With MACE-MPA-0 (machine-learned potential), we obtain for a neutral Ag-on-Cu antisite in AgCu3O2 in R-3m, No. 166 (24-atom cell, from the pure elements) an E_f of 0.62 eV.
Calculations on a neutral Si-on-Ge antisite (site 1 of 2) in GeSiC2 in P3m1, No. 156 (under -1% of biaxial strain in the (0001) plane, 32-atom cell, from the pure elements) with DFT (r2SCAN) (remark: doubtful: it includes the strain energy of another functional's geometry) yield an E_f of -1.56 eV.
With DFT (PBE), we obtain for the (010) surface of BiSb3S2Te4 in Cm, No. 8 (8.3 Å film) an E_vac − E_VBM of 5.05 eV.
With r2SCAN+rVV10, we obtain for the (0001) surface of beta-moly disilicide (11.0 Å film) (remark: doubtful: it includes the strain energy of another functional's geometry) a surface energy γ of 2.41 J m-2.